DFT results

DFT-PBE predicts that Sr₃HfMn₂O₉ (P4/mmm) (remark: not the ground state) has a heat of formation of -2.60 eV atom⁻¹.